Computed values

the aqueous conversion of [In(C2HO4)(H2O)5]²⁺ (octahedral, singlet, ligand bound by 1 carboxyl O, protonated at carboxyl O) to [In(C2HO4)(H2O)6]²⁺ (capped trigonal prismatic, singlet, ligand bound by 1 carboxyl O, protonated at carboxyl O), balanced by liquid water; ligand, in any protonation state: oxalate; ωB97M-V/SMD//B3LYP-D4 with 12 explicit outer waters and a learned potential's vibrations (remark: not checked against measurements; unsure by about 10 kJ/mol); standard-state Gibbs free energy change (25 °C): 12.0 kJ/mol
Si2Cl6 adsorption on OH- and H-covered Ge(100)-2×1, one OH and one H per dimer, all OH on the same side of the row, molecular adsorbate, areal density 0.78 nm⁻²; HSE06-D3//r2SCAN+rVV10 (remark: not checked against measurements; partly dissociated, with a bond stretched by over 18%); adsorption energy, defined as E(adsorbate/surface) − E(surface) − E(free adsorbate): -0.92 eV
Si(100)-(2×1), with one F on each dimer atom, etch step (*Si)2CF2 → the surface without it + CF2(g) (CF2 leaving; once the site has reacted with 1 F2; C in place of the reacting Si atom), 1.18 nm² cell; rev-vdW-DF2//r2SCAN+rVV10 (remark: r2SCAN+rVV10 missed its lab check on desorption); ΔE_rxn (to separated products): 3.24 eV
amorphous Hf2Si2O5N2, reaction Hf-N + HCl → Hf-Cl + H-N of one molecule with one Hf-N bond, at one 2.06 Å bond picked for a low product, with the attacked Hf bonded to 5 O and 1 N, and the leaving N to 1 Si and 2 Hf at angles of 100° and 120° to the bond; PBE0-D3(BJ) on r2SCAN+rVV10 geometries (remark: a learned potential made the glass); theoretical E_LUMO − E_HOMO at Γ for the starting cell without the molecule: 5.42 eV
Nb_3 cluster on the clean TiC(100) surface, putative global minimum, unreacted with the surface; PBEsol (remark: the same calculation in r2SCAN+rVV10 missed its lab check; rests on an intact structure that is metastable against reacting with the surface; the program warned about an electronic state); average binding energy per atom of the supported cluster, free-atom reference (positive = bound): 6.29 eV
aluminium arsenide (AlAs) [F-43m], under [111] uniaxial compressive stress; r²SCAN; relative volume change at 12% compressive strain: -6.9 %; relative volume change at 14% compressive strain: -8.0 %; relative volume change at 16% compressive strain: -9.1 %; relative volume change at 18% compressive strain: -10.3 %
Mo substituting for one Ti atom at a depth of 5.1 Å in Si/Ti-terminated TiSi(210), axes b < c < a; RPBE on rescaled rev-vdW-DF2 geometries (remark: the same calculation in rev-vdW-DF2 missed its lab check on pure metals); reaction energy ΔE for host + Mo(s) → Mo-substituted host + Ti(s): 0.86 eV
pristine ruthenium (0001) substrate, O atom (in C5O5W; bonded to C; one of 3 alike) of the adsorbed product of the step W(CO)6 → W(CO)5* + CO*, θ = 0.99 nm⁻²; RPBE ΔSCF on r2SCAN+rVV10 geometries (remark: its lab check passed, but had no case like this; the product may have lower forms; a charge-transfer final state, so the main line may lie higher); O 1s core-level binding energy (CLBE, Fermi-level reference, aligned to one measured peak): 532.41 eV
a Si vacancy near the interface of HfO2/SiO2 on Si(001), 3.0 Å into the Si from interface 1, the upper (001) face of Si against SiO2; HISS (remark: one site in one model; a nearby site is lower; a lower state of another sort isn't counted; the same calculation in HSE06 missed its lab check); energy of the +1/0 charge transition level above the valence-band maximum of silicon: 0.42 eV; energy of the 0/-1 charge transition level above the valence-band maximum of silicon: 0.74 eV
pristine titanium (0001) substrate, O atom (in C5HF4O2; bonded to C, and to 3 Ti of the surface; one of 2 alike) of reacted hexafluoroacetylacetone (enol) (split into C5HF4O2 (on Ti), 2 × F (on Ti) and H (on Ti)), θ = 0.84 nm⁻²; PBEsol ΔSCF on r2SCAN+rVV10 geometries (remark: its lab check passed, but had no case like this; other products may be lower); O 1s core-level binding energy (CLBE, Fermi-level reference, aligned to one measured peak): 532.81 eV
Ir diffusion along the coincidence interface of Rh(111) with Al-terminated α-Al2O3(0001), matched at 3:1 surface cells, rotated by 30°, Al2O3 strained by -2.2% and -2.2%; PBEsol (remark: the same calculation in r2SCAN missed its lab check; an idealized interface; the cell's two interfaces act on each other across the thin layer); total activation energy for diffusion along [-101]: 3.12 eV; total activation energy for diffusion along [1-21]: 3.12 eV; activation energy in the easiest direction minus the bulk value: -1.32 eV; effective boundary activation energy with segregation, Q_gb + E_seg, minus the bulk activation energy (lowest-Q direction): -1.36 eV
unsupported 6-cation-layer HfO2 (010) slab cleaved from the centrosymmetric orthorhombic Pbcn phase, planes indexed using lattice constants 4.9, 5.7, 5.2 Å, after adsorption of 2 H2O on each face of the 25 Å² cell; LDA on r2SCAN+rVV10 geometries (remark: not checked against measurements; it may have no barrier to the lower form; only metastable); ΔE vs. bulk m-phase (P21/c) and free H2O at 0 K: 50.5 meV per cation